First-principles data

a free-standing (100) film of 8 cation layers cut from tetragonal (P42/nmc) ZrO2, indexed on a 3.6 × 3.6 × 5.2 Å cell, with 3 × (O replaced by NH) on each face per 37 Å² cell | r2SCAN+rVV10 (remark: not checked against measurements; it may have no barrier to the lower form; sensitive to the arrangement of H; only metastable) | mean Bader charge of the cations in cation layer 1 from the higher-vacuum-level face: 2.53 e | mean Bader charge of the cations in cation layer 2 from the higher-vacuum-level face: 2.60 e | mean Bader charge of the cations in cation layer 3 from the higher-vacuum-level face: 2.67 e | mean Bader charge of the cations in cation layer 4 from the higher-vacuum-level face: 2.69 e | mean Bader charge of the cations in cation layer 5 from the higher-vacuum-level face: 2.69 e | mean Bader charge of the cations in cation layer 6 from the higher-vacuum-level face: 2.67 e
amorphous InGaZnO4 of low density (5.24 g/cm³), O atom (bonded to 3 Ga; 3.20 Å from the defect) at an O vacancy (charge +2; the missing O was bonded to 1 In, 1 Ga and 1 Zn; nearest metals In at 2.6 Å, Zn at 2.9 Å and Zn at 3.4 Å) | r2SCAN meta-GGA (remark: not checked against measurements; a learned potential made the glass; includes a lasting rearrangement of the glass; without the cell's charged background, about 0.2 eV higher per unit of positive charge; with the core hole its sign may differ) | O 1s binding energy shift in the initial-state approximation, relative to the O mean in the pristine film: 0.48 eV | ΔE$_B$(O 1s, initial state) with respect to the same site in the defect-free cell: 0.24 eV
Al3V (space group I4/mmm), V on Al's site, site of multiplicity 4 and symmetry -4m2, D022 structure | PBEsol + dilute-defect thermodynamics (remark: not checked against measurements) | Arrhenius formation energy at 300 °C at exact stoichiometry: 1.54 eV | apparent defect formation energy at 300 °C, 0.2 at.% excess Al: 3.23 eV | apparent defect formation energy at 300 °C, 0.2 at.% excess V: 0.28 eV
gas-phase reaction Sb(NMe2) → Sb + NMe2 | a collision-limit estimate on ωB97M(2)//PBE0-D3(BJ) (remark: not checked against measurements; a ground state's spin is unsure) | maximum possible log10 k∞ at 200 °C, k∞ in s⁻¹: -4.9 | maximum possible log10 k∞ at 300 °C, k∞ in s⁻¹: -1.3 | maximum possible log10 k∞ at 400 °C, k∞ in s⁻¹: 1.2